| crystal | space group | case | theory | remark | result |
|---|---|---|---|---|---|
| titanium monosilicide | Pnma | V_Si–N complex, N in 5-fold Ti coordination | r2SCAN meta-GGA | not checked against measurements | ZPE-uncorrected E_bind(N_i–vacancy) with attraction taken as positive 2.67 eV; binding energy Eb between the vacancy and the N interstitial (zero-point vibrations included, positive if binding is favourable) 2.67 eV |
| tantalum carbide | Fm-3m | V_C–N complex, N in 6-fold Ta coordination | RPBE on rescaled r²SCAN geometries | not checked against measurements | ZPE-uncorrected E_bind(N_i–vacancy) with attraction taken as positive 4.89 eV; zero-point-corrected vacancy binding energy E_bind of interstitial N (ZPE from r2SCAN, positive when binding is favorable) 4.95 eV |
| rhodium silicide | Pnma | V_Si–N complex, N with 2 Si and 3 Rh neighbors | PBEsol on rescaled r²SCAN geometries | not checked against measurements | ZPE-uncorrected E_bind(N_i–vacancy) with attraction taken as positive 1.08 eV; zero-point-corrected vacancy binding energy E_bind of interstitial N (ZPE from r2SCAN, positive when binding is favorable) 1.13 eV |
| trinickel silicide | Pm-3m | V_Ni–N complex, N in 5-fold Ni coordination | r²SCAN+rVV10 on rescaled r²SCAN geometries | not checked against measurements | ZPE-uncorrected E_bind(N_i–vacancy) with attraction taken as positive 0.90 eV; zero-point-corrected vacancy binding energy E_bind of interstitial N (ZPE from r2SCAN, positive when binding is favorable) 0.91 eV |